gas-phase dissociative ionization e⁻ + PhNHMe → C6H6N (SMILES [NH]c1ccccc1) + CH3⁺ + 2 e⁻, parent molecule: N-methylaniline
functional: ωB97M-V//ωB97X-D3(BJ)
0 K thermochemical limit for the reaction: 12.85 eV